First-principles data

crystal & space group & case & method & remark & result \\
\hline
rhombohedral Cu$_{3}$NiMg$_{2}$ & R$\bar{3}$m & Al$_{Mg}$, 1 in every 8 substituted & DFT-r2SCAN & - & substitution energy E$_{sub}$ -0.10 eV \\
trigonal InCu$_{8}$Mg$_{3}$ & P3m1 & Ca$_{Mg}$ (next to 12 Cu, 1 In and 3 Mg), 1 in every 9 substituted & DFT-PBEsol & - & average DOS within approximately ±0.4 eV of the Fermi level 0.370 states/eV per atom \\
TiNb7Al4C4 & P3m1 & - & PET-OMat-S (machine-learned potential) & - & Voigt–Reuss–Hill shear modulus 101.2 GPa; modulus of elasticity (Hill average) 249.9 GPa; elastic stiffness constant C$_{11}$ 281.5 GPa; elastic stiffness constant C$_{12}$ 72.94 GPa; elastic stiffness constant C$_{13}$ 112.5 GPa; elastic stiffness constant C$_{33}$ 259.0 GPa \\
Sr2TiRuO6 & Fm-3m & - & DFT-r2SCAN & - & spin polarization P close to the Fermi level -96.92 %; Voigt–Reuss–Hill shear modulus 103.8 GPa; modulus of elasticity (Hill average) 263.9 GPa; elastic stiffness constant C$_{11}$ 352.7 GPa; elastic stiffness constant C$_{12}$ 112.8 GPa; elastic stiffness constant C$_{44}$ 94.14 GPa \\
tetragonal ErSF & P4/nmm & (100) facet, slab thickness = 3.7 Å & DFT-PBEsol & not the ground state & surface energy 0.40 J/m2 \\
tetragonal Co$_{2}$SrC$_{2}$ & I4/mmm & Ni$_{Co}$, 1 in every 10 substituted & DFT-HSE06 & doubtful: it includes the strain energy of another functional's geometry & substitution energy E$_{sub}$ 0.11 eV \\
L12 SnPt$_{3}$ & - & In$_{Pt}$, 1 in every 24 substituted & OFR2 & - & average DOS within approximately ±0.4 eV of the Fermi level 0.381 states/eV per atom \\
tetragonal Cr$_{2}$MgTe$_{4}$ & I4$_{1}$/amd & Co$_{Cr}$, 1 in every 8 substituted & PET-OMat-S (machine-learned potential) & - & substitution energy E$_{sub}$ 0.66 eV \\
NbPd5Zn & P4/mmm & neutral Pd vacancy (11-fold site), 28-atom cell & DFT-r2SCAN & - & average DOS within approximately ±0.4 eV of the Fermi level 0.246 states/eV per atom \\
tetragonal AlPtMo$_{6}$ & P$\bar{4}$m2 & - & mBEEF & - & average DOS within approximately ±0.4 eV of the Fermi level 0.744 states/eV per atom \\
tetragonal Ga$_{3}$BP$_{4}$ & P$\bar{4}$m2 & Sn$_{Ga}$ (site 2 of 2), 1 in every 12 substituted & DFT-r2SCAN & - & lattice constant a 3.712 Å; c 10.58 Å; mean dopant–neighbour distance over the 4 closest atoms 2.470 Å; relative change in volume per atom 1.625 % \\
NiAgAl3 & R3m & neutral Ni-on-Al antisite (next to 3 Ni), 35-atom cell, from the pure elements & PET-OMat-S (machine-learned potential) & - & E$_{f}$ -0.18 eV \\
1T-ZrTe$_{2}$ & - & Sb$_{Zr}$, 1 in every 9 substituted & PET-OMat-S (machine-learned potential) & doubtful: it includes the strain energy of another functional's geometry & substitution energy E$_{sub}$ 2.76 eV \\
AuCoF6 & P-1 & - & DFT-r2SCAN & doubtful: it includes the strain energy of another functional's geometry & ΔE$_{f}$ -1.65 eV atom⁻¹ \\
monoclinic La$_{6}$GeTe$_{3}$S$_{2}$ & C2/m & (010) facet, slab thickness = 12.9 Å & DFT-HSE06 & - & work function φ 2.44 eV \\
MgV2Ga4 & I4/mmm & - & DFT-HSE06 & - & average DOS within approximately ±0.4 eV of the Fermi level 0.340 states/eV per atom \\
triclinic Al$_{2}$Ga$_{2}$NP$_{3}$ & P1 & Ga$_{P}^{0}$ (site 2 of 3), 32-atom supercell, elemental reference states & DFT-HSE06 & doubtful: it includes the strain energy of another functional's geometry & E$_{f}$ 3.22 eV \\
orthorhombic WSeTe & Pmmn & isolated sheet, 1L nanosheet & DFT-HSE06 & - & computed smallest valence-to-conduction band gap at the same k-point 1.647 eV \\
hexagonal Co$_{3}$Si & P6$_{3}$/mmc & Sn$_{Si}$, 1 in every 6 substituted & DFT-r2SCAN & - & lattice constant a 4.969 Å; c 4.117 Å; mean dopant–neighbour distance over the 12 closest atoms 2.580 Å; relative change in volume per atom 8.679 % \\
orthorhombic In$_{2}$Ni & Fddd & (010) facet, slab thickness = 4.7 Å & DFT-HSE06 & doubtful: it includes the strain energy of another functional's geometry & surface energy 0.88 J/m2 \\
hexagonal Ni$_{3}$Ta & P6$_{3}$/mmc & v$_{Ni}^{0}$, 24-atom simulation cell, Ni-rich chemical potentials & DFT-PBEsol & - & E$_{f}$ 2.10 eV \\
tetragonal Ga$_{2}$PdIrSr & P4/nmm & (100) facet, slab thickness = 8.7 Å & DFT-PBEsol & - & surface energy 1.12 J/m2 \\
La2SbSe & P4/mmm & neutral La vacancy (next to 4 Sb and 2 Se), 32-atom cell, from the pure elements & DFT-r2SCAN & - & E$_{f}$ 3.30 eV \\
triclinic Y$_{6}$Ge$_{2}$As$_{3}$Se & P$\bar{1}$ & B$_{i}^{0}$, 36-atom supercell & DFT-r2SCAN & - & largest atomic shift in the host crystal 0.383 Å \\
tetragonal Sc$_{2}$La$_{2}$Ge$_{2}$N & I4/mmm & - & HSEsol & - & average DOS within approximately ±0.4 eV of the Fermi level 0.492 states/eV per atom \\
tetragonal Ru$_{3}$MnV$_{2}$ & P4/mmm & (101) facet, slab thickness = 5.7 Å & DFT-r2SCAN & not the ground state & mean nearest-neighbour distance 2.444 Å; separation of the film's two opposite outermost atomic planes 4.393 Å; minimum nearest-neighbour distance 2.313 Å \\
tetragonal Al$_{5}$Co$_{4}$V & P4/mmm & (110) facet, slab thickness = 4.0 Å & r2SCAN+rVV10 & - & work function φ 4.71 eV \\
Ge2PtSe2Te2 & C2/m & sheet, 1 layer & r2SCAN+D3(BJ) & - & ΔE$_{f}$ -0.21 eV atom⁻¹ \\
orthorhombic ordered Ga$_{0.75}$Al$_{0.25}$P$_{0.25}$As$_{0.75}$ & Pmm2 & - & DFT-HSE06 & - & computed band-gap energy 1.91 eV \\
monoclinic InZnRbAs$_{2}$ & C2/m & Cd$_{Zn}$, 1 in every 6 substituted & DFT-PBEsol & - & substitution energy E$_{sub}$ 0.18 eV \\
Ga2VPO8 & P-4 & - & DFT-HSE06 & - & volume per atom 17.4 Å^3/atom \\
trigonal GaBaGeH & P3m1 & (11$\bar{2}$0) facet, slab thickness = 8.6 Å & MACE-MPA-0+D3(BJ) (machine-learned potential) & - & surface energy 0.86 J/m2 \\